When Pca2₁ ZrO2 with 9.38% Ti on the cation sites (σ = 0, Zr29Ti3O64 SQS (one configuration), homogeneous P reversal through P4_2/nmc) is calculated with r2SCAN+rVV10, the volume per cation site (at the transition state) is 33.71 Å³ and the calculated band gap (at the transition state) is 3.55 eV. When ZrO2 in the polar orthorhombic Pca2_1 structure with Y replacing 6.25% and Sc replacing 6.25% of the cations, charge-balanced by vacancies on 3.12% of the O sites (stress-free, single Zr28Y2Sc2O62 special quasirandom structure, collective polarization reversal through the Pbcm intermediate with oxygen crossing the cation planes) is calculated with r2SCAN+rVV10 (remark: a more distorted form of the stress-free polar phase is lower), the volume per cation site (at the transition state) is 33.51 Å³ and the calculated band gap (at the transition state) is 3.65 eV. When polar Pca2₁ Hf0.5Zr0.5O2 with cation-site fractions of 6.25% La and 6.25% Ta (zero stress, one Hf14Zr14La2Ta2O64 special quasirandom structure (SQS)) is calculated with r2SCAN+rVV10, the volume per cation site is 34.12 Å³ and the mean polar displacement of the anions from their fluorite sites is 0.282 Å. We ran r2SCAN+rVV10 on wurtzite GaN with Zn on 2.08% of the cation sites and O on 2.08% of the anion sites (zero stress, one Ga47ZnN47O special quasirandom structure (SQS)) and found that its volume per cation site is 22.64 Å³, its c/a ratio is 1.629 and its mean internal parameter u is 0.3767. When hexagonal wurtzite AlN containing indium on 25% of cation sites, arranged as whole columns along [0001] (mechanically free, Al36In12N48 cell, homogeneous polarity inversion along the layered hexagonal pathway) is calculated with r2SCAN+rVV10, the volume per cation site (at the transition state) is 22.00 Å³, the c/a ratio (at the transition state) is 1.307 and the calculated band gap (at the transition state) is 2.14 eV. When polar orthorhombic (Pca21) HfO2 ((011) film, in-plane biaxial strain -2%, best (lowest) unconstrained path found for reversing P in 32 f.u.) is calculated with r2SCAN+rVV10, the volume per cation site (at the transition state) is 32.49 Å³ and the calculated band gap (at the transition state) is 5.01 eV. We ran r2SCAN+rVV10 on the polar Pca2₁ phase of ZrO2 with 6.25 cat.% Ni and compensating vacancies on 3.12% of O sites (zero stress, one Zr30Ni2O62 special quasirandom structure (SQS)) and found that its volume per cation site is 33.80 Å³, its mean polar displacement of the anions from their fluorite sites is 0.232 Å and its net spin moment of the cell (from a start with parallel spins) is 4 μB. We ran r2SCAN+rVV10 on the polar Pca2₁ phase of HfO2 with 3.12 cat.% Ba and compensating vacancies on 1.56% of O sites ((001) film, biaxial strain ε = +3%, one quasi-random cation arrangement in a Hf31BaO63 cell) and found that its volume per cation site is 34.94 Å³, its mean polar displacement of the anions from their fluorite sites is 0.237 Å and its mean in-plane stress (positive if tensile) is 10.5 GPa. When wurtzite Al0.67Sc0.33N with Zn on 2.08% of the cation sites and O on 2.08% of the anion sites (stress-free, one quasi-random Al31Sc16ZnN47O cell) is calculated with r2SCAN+rVV10, the volume per cation site is 23.01 Å³, the c/a ratio is 1.524 and the mean internal parameter u is 0.3969. When wurtzite Al0.83Sc0.17N with Gd on 4.17% of the cation sites (stress-free, one quasi-random Al38Sc8Gd2N48 cell) is calculated with r2SCAN+rVV10, the volume per cation site is 22.48 Å³, the c/a ratio is 1.571 and the mean internal parameter u is 0.3872. We ran r2SCAN+rVV10 on polar orthorhombic (Pca21) HfO2 with Sr on 3.12% of the cation sites and compensating vacancies on 1.56% of the O sites ((001) film at 0% biaxial strain, one quasi-random Hf31SrO63 cell) and found that its volume per cation site is 33.36 Å³, its mean polar displacement of the anions from their fluorite sites is 0.282 Å and its mean in-plane stress (positive if tensile) is 0.0 GPa. When Sc/F co-doped ZrO2 (antipolar o-phase, Pbca, 12.5% Sc on cation sites, 6.25% F on anion sites) (zero stress, one Zr28Sc4O60F4 special quasirandom structure (SQS)) is calculated with r2SCAN+rVV10, the volume per cation site is 33.61 Å³. When tetragonal (P42/nmc) HfO2 with Er on 18.8% of the cation sites and compensating vacancies on 4.69% of the O sites (stress-free, one quasi-random Hf26Er6O61 cell) is calculated with r2SCAN+rVV10 (remark: the tetragonal cell is distorted, and is tetragonal only on average; nearer to cubic than to tetragonal), the volume per cation site is 33.45 Å³. When polar orthorhombic (Pca21) HfO2 with Gd on 6.25% of the cation sites and compensating vacancies on 1.56% of the O sites (stress-free, one quasi-random Hf30Gd2O63 cell, uniform polarization reversal with the polar and spacer layers swapping roles) is calculated with r2SCAN+rVV10 (remark: another path to the same state is lower; 4f levels left out), the volume per cation site (at the transition state) is 35.58 Å³ and the calculated band gap (at the transition state) is 3.96 eV. When the polar Pca2₁ phase of HfO2 with 3.12 cat.% Ni and compensating vacancies on 1.56% of O sites (zero stress, one Hf31NiO63 SQS supercell, best unconstrained minimum-energy path found for switching 32 f.u.) is calculated with r2SCAN+rVV10, the volume per cation site (at the transition state) is 32.81 Å³ and the calculated band gap (at the transition state) is 2.56 eV. We ran r2SCAN+rVV10 on tetragonal (P42/nmc) ZrO2 with Y on 6.25% of the cation sites, Ga on 6.25% of the cation sites and compensating vacancies on 3.12% of the O sites (stress-free, one quasi-random Zr28Y2Ga2O62 cell) and found that its volume per cation site is 33.44 Å³.